Q: What does r2SCAN+rVV10 give for the reaction Si-CH3 + HBr → Si-Br + CH4 of one molecule with one Si-CH3 bond in organosilicate glass (SiCOH) with CH3/Si = 1/3 (Si₃₀C₁₀O₅₅H₃₀ model) (one 1.84 Å Si–C bond chosen for a low transition state, attacked Si bonded to 3 O and 1 C, leaving C bonded to 3 H and 1 Si at 111°, 111° and 111° to the bond, before the molecule arrives) (remark: the glass is a bond-switching model)?
A: The QTAIM charge of the attacked Si center is 3.16 e and the AIM charge on the departing carbon atom is -0.71 e.

Task: estimate the r2SCAN+rVV10 result for the reaction Si-Si + HCl → Si-Cl + H-Si of one molecule with one Si-Si bond in amorphous Si₄₄O₆₆ cell representing SiOₓ at x = 1.5 (at one 2.42 Å bond picked for a low product, with the attacked Si bonded to 2 O and 2 Si, and the leaving Si to 2 O and 2 Si at angles of 102°, 111° and 117° to the bond, with the molecule beside it, before it reacts) (remark: the glass is a bond-switching model).
Answer: QTAIM charge of the attacked Si center 1.62 e, AIM charge on the departing silicon atom 1.70 e, Bader charge of the chlorine from the molecule -0.43 e and AIM charge on the hydrogen atom being transferred 0.40 e